Calculated properties

Neutral gallium on the zinc site (Ga_Zn) (4-fold site) in YZn2Ga2 (P4/nmm, tetragonal) (simulation box of 30 atoms) was studied in PBEsol, where its density of states within about 0.4 eV of the Fermi level equals 0.243 states/eV per atom.

A neutral Si-on-Sn antisite (next to 1 Ge, 2 Si and 1 Sn) in Si4GeSn3 (Pmm2) (32-atom cell) was studied in vdW-DF3-opt1, where its density of states within about 0.4 eV of the Fermi level equals 0.078 states/eV per atom.

A rhenium atom occupying a germanium lattice site (Re_Ge) in Fe3Ge (Pm-3m, cubic) (site fraction 1/8) was studied in BEEF-vdW (remark: doubtful), where its density of states within about 0.4 eV of the Fermi level equals 0.894 states/eV per atom, its spin polarisation near the Fermi level equals -33.30 %, its net spin moment of the cell equals 50.46 μB and its largest spin moment on one atom equals 2.286 μB.

A neutral Au vacancy in V2NiAu (P4/mmm) (32-atom cell) was studied in vdW-DF2, where its density of states within about 0.4 eV of the Fermi level equals 1.109 states/eV per atom.